Computed values

SnCa3Te4 (P4/mmm) by r2SCAN+rVV10 => ⟨q_Bader⟩(Ca) 1.47 e, ⟨q_Bader⟩(Sn) 0.73 e, ⟨q_Bader⟩(Te) -1.29 e
Sr2Mg3Cd (R-3m) by r2SCAN => CIELAB lightness L* 89, a* value -3, CIELAB yellow-blue coordinate b* 18, C* value in CIELAB color space 18
La2Rh3CuGa4 (P-4m2) by r2SCAN => Vzz at the La nucleus 3.32 ×10²¹ V/m², EFG asymmetry parameter η at the La site 0.42, magnitude of the La quadrupole coupling constant 16.5 MHz, highest nuclear quadrupole resonance frequency of lanthanum 3.47 MHz, Vzz at the Cu nucleus 3.62 ×10²¹ V/m², EFG asymmetry parameter η at the Cu site 0.00
CuLu2KS4 (Cmcm) by r2SCAN => formation energy -1.87 eV/atom
YCaRbBr6 (P-31c) by r2SCAN+rVV10 => hole eff. mass (ab plane) 12 m_e, hole effective mass along [001] 2.0 m_e
In5Co2Y (Immm) by r2SCAN => ρλ product along the least favorable axis 31.4 ×10⁻¹⁶ Ω m²
Pt2B (Fddd) by r2SCAN => 400–700 nm absorption cross section per volume of a sphere in water in the small-particle limit 17 μm²/μm³, 700–1350 nm absorption cross section per volume of a sphere in water in the small-particle limit 4.7 μm²/μm³
CuRh2La2Ge3 (Amm2) by r2SCAN => number of electrons in occupied 5d states per La atom 2.1, occupied La 5d band center relative to the Fermi level -2.54 eV, number of electrons in occupied 4f states per La atom 0.2, occupied La 4f band center relative to the Fermi level -1.94 eV, number of electrons in occupied 4d states per Rh atom 8.3, occupied Rh 4d band center relative to the Fermi level -2.97 eV
calcium hydroxide chloride (P63mc) by r2SCAN => dE_g/dP 109 meV/GPa, calculated dE_g/d ln V -4.86 eV, calculated derivative of the smallest direct gap with respect to ln V -4.86 eV, incompressibility K 44.6 GPa
InGa (P21/m) by r2SCAN => N(EF) 0.35 per eV per atom
Rh3Sr2Ge5 (Ibam) by r2SCAN => mean atoms-in-molecules (AIM) basin volume for Sr 17.2 Å^3, mean atoms-in-molecules (AIM) basin volume for Rh 20.5 Å^3, mean atoms-in-molecules (AIM) basin volume for Ge 18.6 Å^3
C16H28CuN2O10S4 (P-1) by r2SCAN+rVV10 => number of electrons in occupied 2p states per N atom 3.3, N 2p-band center vs. VBM (occupied states) -8.50 eV, number of electrons in occupied 1s states per H atom 0.6, H 1s-band center vs. VBM (occupied states) -7.00 eV, number of electrons in occupied 3d states per Cu atom 9.5, Cu 3d-band center vs. VBM (occupied states) -3.08 eV
K2InCl5·H2O (Pnma) by r2SCAN => nearest-neighbour bond length d(O–H) 0.98 angstrom, nearest-neighbour bond length d(H–Cl) 2.10 angstrom, nearest-neighbour bond length d(In–O) 2.19 angstrom, nearest-neighbour bond length d(In–Cl) 2.49 angstrom, nearest-neighbour bond length d(K–Cl) 3.29 angstrom
Tl2K4S5 (P-1) by r2SCAN+rVV10 => S 3p-band center vs. VBM (occupied states) -1.25 eV
ordered CdI1.5Br0.5 (Pmm2) by r2SCAN+rVV10 => volume 38.5 Å³/atom
C5H5N6NaO (P21/c) by r2SCAN => band gap Eg neglecting spin-orbit coupling (r2SCAN) 3.72 eV